DFT results

| crystal | symmetry | functional | result |
|---|---|---|---|
| Ba2Cu2Sn intermetallic | C2/c, no. 15 | r2SCAN | occupation n_5p per Ba atom 6.0; EF-referenced center of mass of the occupied Ba 5p partial DOS -14.07 eV; occupation n_3d per Cu atom 9.8; EF-referenced center of mass of the occupied Cu 3d partial DOS -2.82 eV; occupation n_5s per Sn atom 1.7; EF-referenced center of mass of the occupied Sn 5s partial DOS -7.05 eV |
| Tl2Pb2Ge2O7 | P-3m1, no. 164 | r²SCAN shifted to the HSE06 gap | n(0) 2.09; optical permittivity ε_opt 4.37; n(589 nm) 2.17; Δn(λ → ∞) 0.012; birefringence value (Δn) at λ = 589 nm 0.015; Abbe number Vd 19 |